Computed values

| compound | space group | case | functional | remark | ⁹¹Zr anisotropic hyperfine coupling constant b (A∥ = a + 2b) [MHz] |
|---|---|---|---|---|---|
| monoclinic ZrO2 | P21/c | Sc on Zr's site next to a vacancy of O, charge +2, spin 1/2, on the O site with 3 Zr at a mean 2.09 Å, about C1 symmetry, nucleus: Zr with 7 O at 2.03 to 2.27 Å, 2.22 Å from the atom with the most spin | HSE06 | the isotropic part lacks core polarization | -0.46 |